Q: What does r2SCAN+rVV10 give for CaLa5Se8 (space group No. 82)?
A: The resistivity × MFP, worst axis is 47.6 ×10⁻¹⁶ Ω m².

Q: What does r2SCAN meta-GGA give for Mo2AsS2 (space group No. 11)?
A: The resistivity × MFP, worst axis is 100 ×10⁻¹⁶ Ω m².